Calculations on the gas-phase reaction [MoH4]2 → 2 MoH4 with a collision-limit estimate on r2SCAN-D4//PBE0-D3(BJ) (remark: not checked against measurements) yield a log10(k∞,max/s⁻¹) at 200 °C of -7.9, a log10(k∞,max/s⁻¹) at 300 °C of -3.7 and a log10(k∞,max/s⁻¹) at 400 °C of -0.7.
Calculations on Hf0.5Zr0.5O2 in the tetragonal P42/nmc phase (coherent with the (111) plane of the polar phase at 0% biaxial strain, in its own most stable orientation, one SQS supercell (Hf16Zr16O64)) with r2SCAN (remark: not checked against measurements) yield a computed electronic band gap of 4.83 eV.
With PW6B95-D3(BJ)//ωB97X-D3(BJ), we obtain for an intermediate species in the vapor-phase ligand exchange of RhCl(CO)2 with AlI3 producing RhI(CO)2 and AlClI2 (2S+1 = 1, both reactant-side and product-side bonds present) (remark: not checked against measurements) a H − H(separated reactants) at 298 K of -211.1 kJ mol⁻¹.
With r2SCAN+rVV10, we obtain for the reaction [C6H6N]* + Hf(NMe2)4 → NMe2* + [C6H6N]Hf(NMe2)3 (Hf(NMe2)4 = tetrakis(dimethylamido)hafnium) at a full inhibitor layer of aniline (bound by aniline → C6H6N* + ½ H2; 4.5 per nm²) on clean TiN(100) surface (surface cell area 1.78 nm²) (remark: not checked against measurements; from a constrained structure, not a true saddle) an E_TS − E(separated reactants) of 3.37 eV.